Computed values

Rh2NiGa3 (P4/mmm), Al substituting for Ga (14-fold site), 1 in 12 / DFT (r2SCAN) / substitution energy: -0.77 eV
zinc metagermanate ilmenite, Nb(Ge) defect, 1-in-8 replacement / mBEEF (remark: doubtful: it includes the strain energy of another functional's geometry) / substitution energy: -1.55 eV
Mg2In4Ga (P1), Sn(In) defect (site 8 of 8), 1-in-16 replacement / DFT (PBEsol) / substitution energy: -0.06 eV
PtTe (R-3m), Sn(Te) defect, 1-in-14 replacement / rev-vdW-DF2 (remark: doubtful: it includes the strain energy of another functional's geometry) / substitution energy: 0.19 eV
molybdenum monophosphide (P3m1), Fe(Mo) defect, 1-in-18 replacement / hybrid DFT (HSE06) / substitution energy: 1.55 eV
BaPd4B (Pnma), Pt substituting for Pd (11-fold site), 1 in 16 / DFT (r2SCAN) / substitution energy: -0.25 eV
Cu2Sn (P4/nmm), As substituting for Sn, 1 in 8 / r2SCAN+SOC (remark: doubtful: it includes the strain energy of another functional's geometry) / substitution energy: 0.13 eV
Sr2Cu2SSeF2 (P4mm), Mg(Cu) defect, 1-in-8 replacement / hybrid DFT (HSE06) (remark: doubtful: it includes the strain energy of another functional's geometry) / substitution energy: 0.87 eV
CrPd3Au2 (P2/m), V substituting for Cr, 1 in 4 / DFT (r2SCAN) (remark: doubtful: it includes the strain energy of another functional's geometry) / substitution energy: -0.44 eV
MgYCu2 (Fm-3m), La(Y) defect, 1-in-8 replacement / hybrid DFT (HSE06) / substitution energy: 0.16 eV
A15 Nb3Te, S(Te) defect, 1-in-16 replacement / DFT (r2SCAN) / substitution energy: 0.38 eV
TaVCrC2 (R3m), Si(C) defect (next to 3 Ta and 3 V), 1-in-14 replacement / r2SCAN+rVV10 / substitution energy: 3.75 eV